DFT results

Calculations on the (130) CsDyZnSe₃ surface (Cmcm, no. 63) (top layer Zn, then Cs) with r2SCAN+rVV10 yield a surface relaxation Δz of the outer Zn atoms (relative to the slab center, outward positive) of -0.48 Å.

Calculations on the (110) alpha-nickel molybdate surface (C2/m, no. 12) (top layer half a plane of O, then Mo) with r2SCAN+U yield a surface relaxation Δz of the outer O atoms (relative to the slab center, outward positive) of 0.04 Å.

With r²SCAN, we obtain for the (113) Mg₉InBi₂ surface (P4/mmm, no. 123) (top layer Mg₉InBi₂, then Mg₉InBi₂) a surface relaxation Δz of the outer Bi atoms (relative to the slab center, outward positive) of 0.01 Å and a surface relaxation Δz of the outer In atoms (relative to the slab center, outward positive) of -0.05 Å.

Calculations on the (100) RuRhZnSn surface (F4̄3m, no. 216) (top layer half a plane of ZnSn, then RuRh) with r²SCAN yield a surface relaxation Δz of the outer Sn atoms (relative to the slab center, outward positive) of -0.16 Å and a surface relaxation Δz of the outer Zn atoms (relative to the slab center, outward positive) of -0.23 Å.